We ran r²SCAN with a full core hole on an O atom (neighbours Zn at 2.11 Å (which has 5 O), Zn at 2.16 Å (4 O), In at 2.17 Å (5 O), In at 2.18 Å (3 O); 2.62 Å from the defect) at an O vacancy (charge 0; the missing O was bonded to 2 In and 1 Zn; nearest metals In at 1.2 Å, In at 2.1 Å, Zn at 2.2 Å, Zn at 3.1 Å and In at 3.4 Å) in amorphous oxide of In and Zn in the atomic ratio 5:1 (1 eV broadening, energy scale calibrated to ZnO's measured peak) (remark: such values missed their lab check; a learned potential made the glass) and found that its peak energy of the O K-edge absorption (5th of 5 peaks) is 545.1 eV.

When an O atom (neighbours Ga at 1.83 Å (which has 4 O), Ga at 2.01 Å (6 O), In at 2.11 Å (5 O)) in amorphous In-Ga oxide (In:Ga = 1:1) (defect-free, quenched sample 5, 1 eV broadening, energy scale calibrated to ZnO's measured peak) is calculated with LAK with a full core hole on r²SCAN geometries (remark: such values missed their lab check; a learned potential made the glass), the peak energy of the O K-edge absorption (5th of 5 peaks) is 542.5 eV.

When an O atom (of a hydroxyl; neighbours Zn at 1.99 Å (which has 5 O), Zn at 2.03 Å (4 O), Zn at 2.15 Å (5 O); H at 0.967 Å; 0.97 Å from the defect) at interstitial H (charge +1; as a hydroxyl; nearest metals Zn at 2.2 Å, Zn at 2.3 Å, Zn at 2.5 Å, Zn at 2.8 Å and Zn at 2.9 Å) in amorphous oxide of In and Zn in the atomic ratio 1:5 (1 eV broadening, energy scale calibrated to ZnO's measured peak) is calculated with LAK with a full core hole on r²SCAN geometries (remark: such values missed their lab check; a learned potential made the glass), the peak energy of the O K-edge absorption (5th of 5 peaks) is 546.2 eV.

We ran LAK with a full core hole on r²SCAN geometries on an O atom (neighbours Ga at 1.85 Å (which has 5 O), Ga at 1.87 Å (4 O), Ga at 2.02 Å (5 O); 1.45 Å from the defect) at an O vacancy (charge +2; the missing O was bonded to 3 Ga; nearest metals Ga at 1.8 Å, Ga at 2.0 Å, Ga at 2.4 Å, Ga at 3.2 Å and Ga at 3.2 Å) in amorphous oxide of Ga and Zn in the atomic ratio 5:1 (1 eV broadening, energy scale calibrated to ZnO's measured peak) (remark: such values missed their lab check; a learned potential made the glass) and found that its peak energy of the O K-edge absorption (5th of 5 peaks) is 546.2 eV.

When an O atom (neighbours Zn at 1.98 Å (which has 4 O), Zn at 1.99 Å (4 O), Zn at 2.00 Å (4 O), In at 2.08 Å (5 O); 2.38 Å from the defect) at an O vacancy (charge +2; the missing O was bonded to 2 In and 2 Zn; nearest metals In at 2.4 Å, Zn at 2.5 Å, Zn at 2.7 Å, In at 2.8 Å and Zn at 2.9 Å) in amorphous oxide of In and Zn in the atomic ratio 1:2 (1 eV broadening, energy scale calibrated to ZnO's measured peak) is calculated with r²SCAN with half a core hole (remark: such values missed their lab check; a learned potential made the glass; includes a lasting rearrangement of the glass), the peak energy of the O K-edge absorption (5th of 6 peaks) is 543.4 eV and the peak energy of the O K-edge absorption (6th of 6 peaks) is 547.1 eV.

When an O atom (neighbours Ga at 1.97 Å (which has 5 O), Ga at 1.99 Å (6 O), In at 2.16 Å (6 O), In at 2.17 Å (6 O)) in a-In–Ga–Zn–O with cation ratio In:Ga:Zn = 1:4:1 (defect-free, quenched sample 4, 1 eV broadening, energy scale calibrated to ZnO's measured peak) is calculated with LAK with a full core hole on r²SCAN geometries (remark: such values missed their lab check; a learned potential made the glass), the peak energy of the O K-edge absorption (5th of 5 peaks) is 545.8 eV.